Simulation summary

compound, symmetry, system, theory, remark, result
normal spinel MgAl₂O₄, -, interstitial Ag, DD-RSH-CAM, -, "distance from the Ag atom to its nearest neighbour, O (charge +5) 1.94 Å; distance from the Ag atom to its nearest neighbour, O (charge +3) 2.05 Å; distance from the Ag atom to its nearest neighbour, O (charge +2) 1.97 Å; distance from the Ag atom to its nearest neighbour, O (charge +1) 2.01 Å; distance from the Ag atom to its nearest neighbour, O (charge -1) 2.17 Å"
tetragonal BaTiO3, P4mm, Ag on Ti's site, r2SCAN, the perfect host is probably unstable at 0 K, "distance from the Ag atom to its nearest neighbour, O (charge -3) 2.23 Å; displacement of the Ag atom from the lattice site (charge -3) 0.01 Å"